| Formula | System | Theory | Remark | Activation energy from an intermediate [eV] | Apparent activation energy (TS relative to the separated reactants) [eV] | Activation energy of the reverse reaction [eV] |
|---|---|---|---|---|---|---|
| low-cristobalite SiO2(101) with 4.9 single silanol groups per square nanometre | reaction O-Fe(C5H5)* + O3 → O-Fe(C5H5O3)* (oxidant's insertion; following O-H* + FeCp2 → O-Fe(C5H5)* + CpH; the grafted Fe is bonded to one O and one OH of the surface), surface cell area 1.63 nm² | HSE06-D3(BJ)//r2SCAN+rVV10 | not checked against measurements; a barrierless path may exist; one determinant describes ozone poorly | 0.30 | -0.26 | 0.99 |